Simulation summary

When In2Se (P-3m1) is calculated with GGA-PBEsol, the V/N is 26.2 Å3/atom.

We ran GGA-PBEsol on Pt3Rh (P63/mmc) and found that its V/N is 14.7 Å3/atom.